[DFT (r2SCAN)] HgZn3 [Pm-3m]: transport spin polarization (negative if minority spins dominate) = 0.00 %, ω_p,min over all directions = 11.08 eV, largest principal plasma frequency = 11.08 eV, resistivity × mean free path (ρλ) = 6.5 10⁻¹⁶ Ω m², ρ_0λ along the optimal transport axis = 6.5 10⁻¹⁶ Ω m², ρλ figure of merit along the least favorable axis = 6.5 10⁻¹⁶ Ω m²
[r2SCAN+rVV10] Cu3In [P63/mmc]: transport spin polarization (negative if minority spins dominate) = 0.00 %, RMS Fermi velocity v_F,rms = 10.57 10⁵ m/s, ω_p,min over all directions = 7.96 eV, resistivity × mean free path (ρλ) = 8.3 10⁻¹⁶ Ω m², ρ_0λ along the optimal transport axis = 7.6 10⁻¹⁶ Ω m², ρλ figure of merit along the least favorable axis = 8.7 10⁻¹⁶ Ω m²
[DFT (r2SCAN)] HfReW2 [Fm-3m, cubic]: transport spin polarization (negative if minority spins dominate) = 0.00 %, ω_p,min over all directions = 6.37 eV, largest principal plasma frequency = 6.37 eV, resistivity × mean free path (ρλ) = 11.7 10⁻¹⁶ Ω m², ρ_0λ along the optimal transport axis = 11.7 10⁻¹⁶ Ω m², ρλ figure of merit along the least favorable axis = 11.7 10⁻¹⁶ Ω m²
[DFT (r2SCAN)] half-Heusler PdSbTi: transport spin polarization (negative if minority spins dominate) = 0.00 %, ω_p,min over all directions = 1.26 eV, largest principal plasma frequency = 1.26 eV, resistivity × mean free path (ρλ) = 44.9 10⁻¹⁶ Ω m², ρ_0λ along the optimal transport axis = 44.9 10⁻¹⁶ Ω m², ρλ figure of merit along the least favorable axis = 44.9 10⁻¹⁶ Ω m²
[DFT (r2SCAN)] HfN4Sc3 [P63/mmc, hexagonal]: transport spin polarization (negative if minority spins dominate) = -15 %, ω_p,min over all directions = 1.70 eV, largest principal plasma frequency = 2.99 eV, resistivity × mean free path (ρλ) = 32.4 10⁻¹⁶ Ω m², ρ_0λ along the optimal transport axis = 25.1 10⁻¹⁶ Ω m², ρλ figure of merit along the least favorable axis = 77.5 10⁻¹⁶ Ω m²
[DFT (r2SCAN)] BaInNb2O6 [Fm-3m, cubic]: transport spin polarization (negative if minority spins dominate) = 0.00 %, ω_p,min over all directions = 3.79 eV, largest principal plasma frequency = 3.79 eV, resistivity × mean free path (ρλ) = 21.2 10⁻¹⁶ Ω m², ρ_0λ along the optimal transport axis = 21.2 10⁻¹⁶ Ω m², ρλ figure of merit along the least favorable axis = 21.2 10⁻¹⁶ Ω m²
[DFT (r2SCAN)] L12 Al3Ti: transport spin polarization (negative if minority spins dominate) = 0.00 %, ω_p,min over all directions = 6.05 eV, largest principal plasma frequency = 6.05 eV, resistivity × mean free path (ρλ) = 9.4 10⁻¹⁶ Ω m², ρ_0λ along the optimal transport axis = 9.4 10⁻¹⁶ Ω m², ρλ figure of merit along the least favorable axis = 9.4 10⁻¹⁶ Ω m²
[DFT (r2SCAN)] CGaZr2 MAX phase: transport spin polarization (negative if minority spins dominate) = 0.00 %, ω_p,min over all directions = 1.85 eV, largest principal plasma frequency = 4.62 eV, resistivity × mean free path (ρλ) = 19.1 10⁻¹⁶ Ω m², ρ_0λ along the optimal transport axis = 14.1 10⁻¹⁶ Ω m², ρλ figure of merit along the least favorable axis = 65.3 10⁻¹⁶ Ω m²
[DFT (r2SCAN)] Ag12Al17 [I-43m, cubic]: transport spin polarization (negative if minority spins dominate) = 0.00 %, ω_p,min over all directions = 5.75 eV, largest principal plasma frequency = 5.75 eV, resistivity × mean free path (ρλ) = 13.0 10⁻¹⁶ Ω m², ρ_0λ along the optimal transport axis = 13.0 10⁻¹⁶ Ω m², ρλ figure of merit along the least favorable axis = 13.0 10⁻¹⁶ Ω m²
[DFT (r2SCAN)] B2 CuSc: transport spin polarization (negative if minority spins dominate) = 0.00 %, ω_p,min over all directions = 5.60 eV, largest principal plasma frequency = 5.60 eV, resistivity × mean free path (ρλ) = 9.3 10⁻¹⁶ Ω m², ρ_0λ along the optimal transport axis = 9.3 10⁻¹⁶ Ω m², ρλ figure of merit along the least favorable axis = 9.3 10⁻¹⁶ Ω m²
[r2SCAN+rVV10] PSeY2 [P4/mmm, tetragonal]: transport spin polarization (negative if minority spins dominate) = 0.00 %, RMS Fermi velocity v_F,rms = 8.64 10⁵ m/s, ω_p,min over all directions = 4.94 eV, resistivity × mean free path (ρλ) = 17.3 10⁻¹⁶ Ω m², ρ_0λ along the optimal transport axis = 17.0 10⁻¹⁶ Ω m², ρλ figure of merit along the least favorable axis = 17.4 10⁻¹⁶ Ω m²
[DFT (r2SCAN)] LaRu4P12 [Im-3]: transport spin polarization (negative if minority spins dominate) = 0.00 %, ω_p,min over all directions = 1.55 eV, largest principal plasma frequency = 1.55 eV, resistivity × mean free path (ρλ) = 50.9 10⁻¹⁶ Ω m², ρ_0λ along the optimal transport axis = 50.9 10⁻¹⁶ Ω m², ρλ figure of merit along the least favorable axis = 50.9 10⁻¹⁶ Ω m²
[r2SCAN+rVV10] epsilon-Ag3Sn [Pmmn, orthorhombic]: transport spin polarization (negative if minority spins dominate) = 0.00 %, RMS Fermi velocity v_F,rms = 10.94 10⁵ m/s, ω_p,min over all directions = 6.09 eV, resistivity × mean free path (ρλ) = 12.9 10⁻¹⁶ Ω m², ρ_0λ along the optimal transport axis = 11.6 10⁻¹⁶ Ω m², ρλ figure of merit along the least favorable axis = 14.5 10⁻¹⁶ Ω m²
[DFT (r2SCAN)] N3ReV5 [Cm, monoclinic]: transport spin polarization (negative if minority spins dominate) = 0.00 %, ω_p,min over all directions = 3.29 eV, largest principal plasma frequency = 3.91 eV, resistivity × mean free path (ρλ) = 10.3 10⁻¹⁶ Ω m², ρ_0λ along the optimal transport axis = 8.5 10⁻¹⁶ Ω m², ρλ figure of merit along the least favorable axis = 11.9 10⁻¹⁶ Ω m²
[DFT (r2SCAN)] B2Ru2Th [Fddd, orthorhombic]: transport spin polarization (negative if minority spins dominate) = 0.00 %, ω_p,min over all directions = 2.89 eV, largest principal plasma frequency = 4.11 eV, resistivity × mean free path (ρλ) = 21.3 10⁻¹⁶ Ω m², ρ_0λ along the optimal transport axis = 15.3 10⁻¹⁶ Ω m², ρλ figure of merit along the least favorable axis = 28.6 10⁻¹⁶ Ω m²
[DFT (r2SCAN)] BiNi2Y5 [I4/mcm, tetragonal]: transport spin polarization (negative if minority spins dominate) = 0.00 %, ω_p,min over all directions = 1.76 eV, largest principal plasma frequency = 1.97 eV, resistivity × mean free path (ρλ) = 32.0 10⁻¹⁶ Ω m², ρ_0λ along the optimal transport axis = 30.7 10⁻¹⁶ Ω m², ρλ figure of merit along the least favorable axis = 32.7 10⁻¹⁶ Ω m²